Crystal	Space group	Method	Result
Ag₁₆CdBe₇Ge₈S₃₂	I-4, no. 82	r²SCANh	magnetic moment 0.0 μB per atom
CaThN₂	R-3m, no. 166	a search for surface states (r²SCAN)	calculated semilocal surface band gap 1.49 eV